First-principles data

- clean W(110), reaction Mo(PhEt)2 → C16H19Mo* + H* (by C-H scission; Mo(PhEt)2 = bis(ethylbenzene)molybdenum) at a full inhibitor layer of acetic acid (bound by AcOH → C2H3O2* + ½ H2; 7.4 per nm²), less one molecule per cell,, supercell area of 1.48 nm²: r2SCAN+rVV10 (remark: an unconfirmed saddle) Bader charge of the reacting W atom at the transition state 0.33 e, Bader charge of the reacting C atom at the transition state -0.22 e, Bader charge of the reacting H atom at the transition state -0.19 e